First-principles data

Compound	Symmetry	System	Method	Remark	Result
the gas-phase dissociative ionization e⁻ + TeO2Br → TeO2 + Br⁺ + 2 e⁻	-	-	B2GP-PLYP-D3(BJ)//ωB97X-D3(BJ)	not checked against measurements	thermochemical threshold Eth(0 K) 12.18 eV
reaction Ti(CH3CH(CH3)OH)(CH3CH(CH3)O)3(NH)* → Ti(CH3CH(CH3)O)3(NH)* + CH3CH(CH3)OH* on N/Ti-terminated TiN(100)	-	-	harmonic transition-state theory on optB88-vdW//rev-vdW-DF2	the same calculation in rev-vdW-DF2 missed its lab check on barriers	log10 k_fwd (s⁻¹) at 200 °C 8.7; log10 k_fwd (s⁻¹) at 300 °C 9.4; log10 k_fwd (s⁻¹) at 400 °C 10.0; log10(k_rev/s⁻¹) at 300 °C, per site at unit coverages 7.9
3C-silicon carbide	No. 216	interstitial Li atom (Li_i), in the energetically most favorable arrangement on its migration route	PBEsol	not checked against measurements	isotropic elastic dipole in charge state +1 with the Fermi level at the VBM (positive for lattice expansion) 6.7 eV
cubic Y2O3	Ia-3	interstitial O, charge -1, spin 1/2, about C1 symmetry, nucleus: O with 4 Y at 2.26 to 2.46 Å and 1 O at 2.29 Å, part of the defect and with the most spin	DD-PBE0 on HSE06 geometries	this charge is never the stable one	¹⁷O A_iso -46.1 MHz; b(¹⁷O) in A∥ = a + 2b -105 MHz; ¹⁷O nuclear quadrupole coupling e²Qq/h -12.9 MHz; spin density integrated over the atom's Voronoi cell 0.679 electrons
SiHF on Ni-terminated δ-Ni2Si(100), axes b < a < c	-	-	rev-vdW-DF2	-	nearest-neighbour Si_ads–Ni_surf distance 2.19 Å; shortest bond between an Si atom of the adsorbate and an Si atom of the surface 2.81 Å; nearest-neighbour H_ads–Ni_surf distance 1.61 Å; d_F–Si of the adsorbed species 1.62 Å; d_Si–H of the adsorbed species 1.69 Å
gaseous styrene	-	-	binary-encounter-Bethe (BEB) theory on Hartree-Fock orbitals with an ωB97M-V threshold	not checked against measurements	10 eV total electron ionisation (EI) cross-section 0.467 Å²; 12 eV total electron ionisation (EI) cross-section 1.33 Å²; 15 eV total electron ionisation (EI) cross-section 2.96 Å²; 20 eV total electron ionisation (EI) cross-section 6.35 Å²; 30 eV total electron ionisation (EI) cross-section 11.6 Å²; 50 eV total electron ionisation (EI) cross-section 16.2 Å²
monoclinic hafnium oxide	-	interstitial Ru atom (Ru_i), charge +1, spin 1/2, about Ci symmetry, nucleus: Hf with 7 O at 2.03 to 2.28 Å, 3.3 Å from the atom with the most spin, mean of 2 alike	PBEsol on HSE06 geometries	-	spin density integrated over the atom's Voronoi cell 0.001 electrons
interstitial H near the interface of nitrided SiO2 on 4H-SiC(11-20)	-	depth of 1.5 Å in amorphous SiO2 from interface 2, 1 N neighbor(s) in charge state +1, 1 Si neighbor(s) in charge state -1	HSE06	one site in one model; its depth differs with its charge; this method missed its lab check	Fermi level above the 4H-SiC VBM at which charge states +1 and -1 have equal formation energy 2.57 eV; +1/-1 ionization level below the CBM of 4H-SiC 0.56 eV; E(+1/-1) − EV, with EV of amorphous SiO2 5.16 eV; thermodynamic transition level (+1/-1), energy below the conduction band minimum of amorphous SiO2 2.31 eV
titanium monosilicide (TiSi)	No. 62	Si excess of 0.2 at.%	r2SCAN + dilute-defect thermodynamics	this method missed its lab check on diffusion in compounds; a lower path may exist; uses lower magnetic states in which it wasn't relaxed	total effective activation energy Qc for diffusion parallel to the c axis by the Ti antisite/vacancy defect pair at 300 °C, sum of formation and migration terms 13.51 eV
reaction hfac* + O* → CF3C(O)CC(CF3)O* + OH* on Rh(211)	-	hfac: hexafluoroacetylacetonate	r2SCAN+rVV10//rev-vdW-DF2	not checked against measurements; the slab's lower magnetic state isn't used	reaction energy with each species adsorbed separately 0.08 eV
Si32P4O74 supercell representing PSG with Si/P = 8	-	one H2 molecule, at rest in the deepest energy well of a single cell, centered 2.94 Å from the closest atom of the undisturbed matrix, with a closest contact of 2.75 Å between H and O	r2SCAN+rVV10	the glass is a bond-switching model	harmonic wavenumber ν̃ of the highest-frequency guest mode in a rigid glass matrix 4340 cm-1; ω_harm of the guest (2nd highest mode, fixed host) 400 cm-1; 3rd highest harmonic frequency of the guest (host atoms fixed) 320 cm-1; 4th highest harmonic frequency of the guest (host atoms fixed) 270 cm-1; 5th highest harmonic frequency of the guest (host atoms fixed) 180 cm-1; 6th highest harmonic frequency of the guest (host atoms fixed) 140 cm-1
gas-phase silylation reaction TiBr4 + Si2Cl6 → Ti(SiCl3)Br3 + SiBrCl3	-	-	ωB97X-D3(BJ)	-	first reactant's reacting Ti–Br bond length 2.30 Å; Mayer's bond order for the reacting titanium-bromine bond in the first-listed reactant 1.24; atomic charge of Ti in the first reactant from Hirshfeld population analysis 0.30 e; Si–Si distance of the second reactant's reacting bond 2.31 Å; Mayer bond order of the reacting Si–Si bond in the second reactant 0.90; partial atomic charge (Hirshfeld) on the reacting silicon of the second reactant 0.24 e